a single Ru adatom on Cu(100) under 3% of biaxial tension was studied in RPBE (remark: the same calculation in r2SCAN+rVV10 missed its lab check on metal adatoms; the adatom is metastable, as it's lower once it enters or rearranges the surface), where its adsorption energy from the free atom (negative if bound) equals -3.283 eV.